Within DFT (PBE), the (1 1 0) orthorhombic VGeSi surface (space group F222) (6.1 Å film) is found to have an E_surf of 1.43 J m⁻².

Within DFT-LDA, the (110) surface of NbFeCoSi (space group F-43m) (6.2 Å film) (remark: doubtful: it includes the strain energy of another functional's geometry) is found to have an E_surf of 2.37 J m⁻².

Within MACE-MPA-0 (machine-learned potential), the (11-20) rhombohedral CsICl2 surface (space group R-3m) (9.0 Å film) is found to have an E_surf of 0.06 J m⁻².

Within DFT (PBE), the (1 1 0) rock-salt TiC surface (space group Fm-3m) (4.6 Å film) is found to have an E_surf of 3.69 J m⁻². Experimentally, TiC (Fm-3m) has a mean surface energy of 1.19 J/m² (face).

Within DFT (PBEsol), the (0 0 1) monoclinic Sn2Ni3Sb2 surface (space group C2/m) (5.1 Å film) is found to have an E_surf of 0.81 J m⁻².

the (0 0 1) orthorhombic Ti3Hf2N5 surface (space group Immm) (7.6 Å film) was studied in DFT (PBEsol), where its E_surf equals 3.18 J m⁻².

the (1 0 0) orthorhombic Ti2CSi surface (space group Imm2) (4.4 Å film) was studied in DFT-LDA (remark: doubtful: it includes the strain energy of another functional's geometry), where its E_surf equals 2.59 J m⁻².

The (0001) surface of V2Mn (space group P-3m1) (5.2 Å film) was studied in DFT (PBE) (remark: doubtful), where its E_surf equals 2.80 J m⁻².